Q: What does r2SCAN meta-GGA give for an O atom (bonded to 3 In and 1 Ga; 2.98 Å from the defect) at an O vacancy (charge +2; the missing O was bonded to 3 In and 1 Ga; nearest metals In at 2.2 Å, In at 2.4 Å, Ga at 2.6 Å, In at 2.8 Å and In at 3.8 Å) in amorphous 4:1:1 indium-gallium-zinc oxide (remark: such values missed their lab check; a learned potential made the glass)?
A: The C_Q(¹⁷O) is 2.26 MHz and the quadrupole asymmetry parameter η is 0.25.

Q: What does DD-r2SCAN give for interstitial C complexed with a substitutional Ga atom in diamond cubic silicon (#227) (N↑ − N↓ equivalent to 1 μB at q = 0 and 0 μB at q = -1, higher-lying local minimum at q = -1)?
A: The mass-weighted structural difference ΔQ = (Σ mi ΔR_i²)^½ between charge states 0 and -1 is 0.74 amu^½ Å and the largest atom displacement on changing charge state, 0/-1 is 0.04 Å.